- LaRh2Zn3 (P6/mmm): HSEsol density of states within about 0.4 eV of the Fermi energy 0.384 states/eV per atom
- Ir8In(100) slab (I4/mmm), 8.2 Å film: r2SCAN+SOC (remark: doubtful: it includes the strain energy of another functional's geometry) surface energy per unit area 2.92 J/m^2
- Ca5Pd2(001) slab (C2/c), 3.8 Å film: PET-OMAD-S (machine-learned potential) surface energy per unit area 0.62 J/m^2
- Ca3RhZn3 (P-1), Al substitutional on Zn (Al_Zn) (3-fold site), 1 in 12: r2SCAN+SOC (remark: doubtful: it includes the strain energy of another functional's geometry) substitutional energy -0.56 eV
- CoPt2Ni3 (Cm): DFT (PBEsol) density of states within about 0.2 eV of the Fermi energy 1.272 states/eV per atom, spin polarization near the Fermi level -67.82 %, G_Hill 111.8 GPa, Young's modulus (Voigt–Reuss–Hill average) 291.0 GPa, highest spin magnetic moment among all atomic sites 1.903 Bohr magnetons, isotropic Poisson ratio (VRH) 0.301
- Cs2WBr6 (cesium hexabromotungstate(IV)) (Fm-3m), (111) slab, 6.1 Å film: DFT (PBEsol) surface energy per unit area 0.08 J/m^2
- CoCuIn2 (P6/mmm): DFT (PBEsol) density of states within about 0.4 eV of the Fermi energy 0.710 states/eV per atom, spin polarization near the Fermi level -51.00 %, highest spin magnetic moment among all atomic sites 1.037 Bohr magnetons
- La2Y2Ge2O(100) slab (I4/mmm), 6.8 Å film: r2SCAN meta-GGA mean nearest-neighbour distance 2.690 Å, slab thickness d between the centres of the outermost atoms 5.014 Å, min. internuclear distance 2.253 Å
- TiRhP (P-62m), (10-10) surface, 10.8 Å film: r2SCAN meta-GGA workfunction 3.69 eV
- AgAlO2 (silver aluminium oxide) (Pna2_1), (100) slab, 10.7 Å film: r2SCAN meta-GGA surface energy per unit area 1.28 J/m^2
- HfTi2Mo9 (Immm): r2SCAN+SOC volume per atom 16.0 Å³/atom
- MgMnRhPt, slab cut parallel to the (110) plane, about 9 Å thick, with Cd for the outermost Mg: WC workfunction 4.44 eV
- SrMgPd2Ga(100) slab (I-4m2), 8.4 Å film: r2SCAN+SOC computed VBM–CBM gap 0.00 eV
- Mg5Rh6Si (Cmmm): r2SCAN meta-GGA density of states within about 0.4 eV of the Fermi energy 0.421 states/eV per atom
- Li2TeI6 (R-3), 2D sheet, 1 layer: HSE06+D3 ionization potential 6.90 eV
- LaNiN (P42/mmc), P substituting for N, 1 in 8: HSE12s density of states within about 0.4 eV of the Fermi energy 0.126 states/eV per atom